Calculated properties

At the r2SCAN level, Cd diffusing interstitially in titanium nitride TiN (space group Fm-3m, No. 225) shows a net Bader charge of the Cd atom in the transition state of 0.74 e, a m_Cd at the TS of 0 Bohr magnetons, a relaxation volume ΔV_rel at the transition state of 29.2 Å3, a minimum Cd-N distance at the transition state of 2.01 Å and a minimum Cd-Ti distance at the transition state of 2.30 Å.

According to r2SCAN, substitutional Cd on the Ta site in titanium tantalum nitride TiTaN2 (space group I41/amd, No. 141) (ordered alloy) has a partial charge on cadmium from Bader analysis of 1.14 e, a local magnetic moment on Cd of 0 Bohr magnetons, a defect relaxation volume of 5.7 Å3 and a nearest Cd–N separation of 2.26 Å.